DFT results

The (11-20) surface of WMoN2 (P-6m2) (7.1 Å film) was studied in PBEsol, where its surface energy equals 2.26 J/m2.
A neutral missing Ir atom in hexagonal RuIr (P-6m2, no. 187) (36-atom supercell, Ir-rich conditions) was studied in SevenNet-l3i5 (machine-learned potential), where its formation energy equals 1.69 eV.
Within PBE+rVV10L, a neutral N interstitial in Ta4N5 (I4/m) (36-atom cell) is found to have a density of states within about 0.4 eV of the Fermi level of 0.171 states/eV per atom.
Within PBEsol, the (11-20) surface of CrFeSeTe (P3m1) (3.9 Å film) is found to have a net magnetic moment of 1.04 μB/atom.
Within MACE-MPA-0 (machine-learned potential), YSc2In2N5 (C2/m) is found to have a formation energy of -1.00 eV/atom.
Within PBE0@PBE, the (11-20) facet of rhombohedral GaAlAsSb (R3m, no. 160) (8.3 Å thick film) is found to have a computed smallest direct gap of 2.318 eV.
A Pb dopant on a Ga site in tetragonal CdInGaSe4 (I-4, no. 82) (substituted fraction x = 1/5) was studied in AM05 (remark: doubtful: the moment doesn't fit the electron count, so bands are partly filled on this k-mesh), where its computed widest gap near the Fermi level equals 0.495 eV and its computed gap between filled and empty levels equals 0.000 eV.
Within PBEsol, hexagonal MnCoGe2 (P6/mmm, no. 191) is found to have a lattice constant a of 4.961 Å, a lattice constant c of 7.821 Å, a density of 7.743 g/cm³, a mean distance to the nearest neighbour of 2.420 Å and a mean distance from Co to its 10 nearest neighbours of 2.442 Å.